According to AM05, Y3ZrTi2N6 [C2/m] (remark: doubtful: it includes the strain energy of another functional's geometry) has a formation energy referenced to the R-3m phases of YTiN2 and YZrN2 of 14.85 meV/atom.